Simulation summary

1. Ag2PdAlF6 (space group P-1): r2SCAN me* 0.92 m₀